DFT results

Compound  Space group  Case  Theory  Mean screening shift of Pt 4f7/2 [eV]
La3Pt2Cu  Cmcm  element: Pt  r2SCAN  0.70